DFT results

With DFT-HSE06, we obtain for K2CdPdO4 (space group P2/m, no. 10) a calculated E_gap of 1.6 eV.